Calculations on a silicon atom occupying an indium lattice site (Si(In)) in InAl5As3Sb3 [P3m1] (site fraction 1/4) with N12 yield a substitution energy of 1.1 eV.